DFT results

1. As2 Ni6 P1 (space group P-6, #174): r2SCAN meta-GGA (remark: doubtful: it includes the strain energy of another functional's geometry) mixing enthalpy with respect to P-62m Ni2P and P-62m Ni2As 3.869 meV/atom